Calculated properties

the gas-phase ion-pair formation e⁻ + BMe2(CH2SiMe3) → BMe(CH2SiMe3)⁺ + CH3⁻ + e⁻ was studied in r2SCAN-D4//ωB97X-D3(BJ) (remark: not checked against measurements), where its E_th (thermochemical, 0 K) equals 9.70 eV.
Zirconium-site silver in monoclinic ZrO2 (charge +2, spin 1/2, about C1 symmetry, nucleus: Ag with 6 O at 1.96 to 2.10 Å, part of the defect, 2.87 Å from the atom with the most spin) was studied in PBEsol on HSE06 geometries (remark: transition-metal guests' couplings missed their lab check; a lower, rearranged state exists), where its a_iso(¹⁰⁷Ag) equals 2.01 MHz and its (A_∥ − A_iso)/2 for ¹⁰⁷Ag equals -0.19 MHz.
An O atom (in C4H10GaO3; bonded to H and O; donating an H bond to O) of the adsorbed product of the step O-GaEt2* + O3 → O-GaEt(CH2CH2-OOOH)* (earlier: GaEt3 binds at O-H and loses Et as C2H6) on hydroxyl-covered β-Ga2O3(010) slab with 5.8 terminal and 5.8 bridging OH per nm² of surface (coverage = 0.73/nm2) was studied in PBEsol ΔSCF on r2SCAN+rVV10 geometries (remark: its lab check passed, but had no case like this; the product may have lower forms; less sure, as electrons probably drifted into a level that the hole pulls down), where its O 1s binding energy (referenced to the vacuum level of the adsorbate-free surface, calibrated to one measured line) equals 538.30 eV and its O 1s chemical shift referenced to the substrate's own O 1s line equals 2.53 eV.
Sn (I41/amd) (white-tin-type structure, in tension along [001], other stresses relaxed) was studied in DFT (r2SCAN) (remark: past the first instability in r2SCAN), where its true stress at 5% tensile strain equals 2.64 GPa, its true stress at 7.5% tensile strain equals 3.30 GPa, its true stress at 10% tensile strain equals 3.73 GPa, its true stress at 12.5% tensile strain equals 3.97 GPa, its true stress at 15% tensile strain equals 4.03 GPa and its true stress at 17.5% tensile strain equals 3.91 GPa.
The band of the bend of OH bonded to Ga and In (the highest in wavenumber of 3 such; one mode per cell) at the reacting site before the step O-H* + AlMe3 → O-AlMe2* + CH4 on amorphous InGaZnO4 with 6.9 OH per nm² (1.2 nm² cell) was studied in DFT (PBEsol) (remark: not checked against measurements; one small patch, and a learned potential made the glass), where its out-of-plane IR intensity per cell equals 5.6 km/mol.
Within r2SCAN on HSE06 geometries, a defect pair of hafnium-site lanthanum and an oxygen-site vacancy in HfZrO4 (Pc, No. 7) (polar orthorhombic phase, Hf and Zr in alternate (001) planes, charge +2, spin 1/2, on the O site with 2 Hf and 1 Zr at a mean 2.11 Å, about C1 symmetry, nucleus: Zr with 7 O at 2.05 to 2.23 Å, 3.16 Å from the atom with the most spin) (remark: the defect's images may have set the spin's place; the isotropic part is numerically unsure by about 3 MHz; the isotropic part lacks core polarization; in a test radical the isotropic part was over 25% off the all-electron value) is found to have an a_iso(⁹¹Zr) of 3.44 MHz.
Within r2SCAN+rVV10 on r2SCAN geometries, an extra yttrium atom in porous organosilicate glass (SiCOH) with a 2:3 methyl-to-Si ratio (q = +1, midgap Fermi level, mean over the most stable site in each supercell) (remark: not checked against measurements; the glass is a bond-switching model) is found to have a heat of solution relative to bulk Y of -1.09 eV and an E_sol (ref. free Y atom) of -5.43 eV.
thermal ALD, NiCp(NO)/HCHO, Ni on Ni(111) (doses: 10 Pa for 2 s then 100 Pa for 10 s, with 5 s purges) was studied in a mean-field microkinetic model on RPBE//rev-vdW-DF2 (worse than guessing on published processes) (remark: this model missed its lab check; the model has no sink for the precursor's carbon, so any that stays limits growth; no sign that the precursor is stable), where its upper edge of the ALD window within the scanned range of 50 to 400 °C equals 400 °C.
An ordered monolayer of the phosphonic acid C11H26NO3P (R-PO(OH)2 → RPO3H* + H*, R = 11-aminoundecyl, H* on a surface anion) on (001) face of bare monoclinic HfO2 (areal density 2.53 nm⁻², 2-molecule supercell) was studied in rev-vdW-DF2 (remark: this kind of calculation missed its lab check; such changes were mostly too negative; the surface may rebuild to a lower form; protons moved, so the layer isn't quite the equation's product; includes a rearrangement of the surface), where its WF shift vs. uncoated substrate (flat-band vacuum-level step) equals -1.89 eV.
Within binary-encounter-Bethe (BEB) theory on G0W0 levels//ωB97X-D3(BJ), gaseous BF3(OMe2) (name: (dimethyl ether)trifluoroboron) (remark: not checked against measurements) is found to have a total ionization cross section at an incident electron energy of 15 eV of 0.207 Å², a total ionization cross section at an incident electron energy of 20 eV of 2.07 Å², a total ionization cross section at an incident electron energy of 30 eV of 6.00 Å², a total ionization cross section at an incident electron energy of 50 eV of 10.1 Å², a total ionization cross section at an incident electron energy of 70 eV of 11.6 Å² and a total ionization cross section at an incident electron energy of 100 eV of 12.1 Å².
ScN (Fm-3m) (in tension along [110], other stresses relaxed) was studied in DFT (PBEsol) (remark: past the first instability in r2SCAN), where its true stress at 7.5% tensile strain equals 24.4 GPa, its true stress at 10% tensile strain equals 30.3 GPa, its true stress at 12.5% tensile strain equals 35.1 GPa, its true stress at 15% tensile strain equals 39.1 GPa, its true stress at 17.5% tensile strain equals 42.2 GPa and its true stress at 20% tensile strain equals 44.4 GPa.
Within LAK on r2SCAN geometries, a Zn atom (bonded to 5 O; 3.29 Å from the defect) at an O vacancy holding two H (charge +2; as one H on metal and a hydroxyl; the missing O was bonded to 3 In and 1 Zn; nearest metals Zn at 1.9 Å, In at 2.1 Å, In at 2.2 Å, Ga at 3.7 Å and In at 3.8 Å) in a-InGaZnO (In:Ga:Zn = 2:1:2) (remark: such values missed their lab check; a learned potential made the glass) is found to have a ⁶⁷Zn NMR quadrupolar coupling parameter C_Q of 12.1 MHz.